First-principles data

Compound, Symmetry, Case, Functional, Remark, Result
4H-SiC, -, "pair made of a substitutional Sc impurity at the Si site and a substitutional Cl impurity at the C site, most stable geometry for each charge state", HSE, not checked against measurements, "min eig(P_ij), elastic dipole tensor, q = +1, E_F − E_VBM = 0 (positive for expansion) 11.8 eV; elastic dipole tensor, middle principal component, q = +1, E_F at VBM, positive if the defect expands the lattice 36.0 eV; elastic dipole tensor, max. principal value (q = +1, E_F at VBM, > 0 for expansion) 37.7 eV"
monoclinic HfO2, P21/c, "Sn on Hf's site next to interstitial Li, in its lowest form at each charge", HSE, not checked against measurements, "min eig(P_ij), elastic dipole tensor, q = +1, E_F − E_VBM = 0 (positive for expansion) -2.6 eV; elastic dipole tensor, middle principal component, q = +1, E_F at VBM, positive if the defect expands the lattice 6.9 eV; elastic dipole tensor, max. principal value (q = +1, E_F at VBM, > 0 for expansion) 8.1 eV"
GaN (gallium nitride), -, "pair made of a vacancy on the Ga sublattice and a substitutional B impurity at the Ga site, most stable geometry for each charge state", r²SCAN, the spin is unsure; not checked against measurements, "lowest eigenvalue of the elastic dipole tensor in charge state 0 (positive for lattice expansion) -15.2 eV; intermediate principal elastic dipole component, charge 0 (sign convention: positive = expansive) -14.4 eV; elastic dipole tensor, max. principal value (q = 0, > 0 for expansion) -8.5 eV"